First-principles data

formula  space group  system  functional  remark  result
TaRh(001) surface  P4/nmm, #129  t_film = 17.9 Å  DFT-HSE06  doubtful: it includes the strain energy of another functional's geometry  surface energy 3.03 J/m^2
body-centered tetragonal gallium  -  -  DFT-HSE06  -  DOS near EF (about ±0.2 eV) 0.318 states/eV per atom; average Fermi velocity 19.45 10⁵ m/s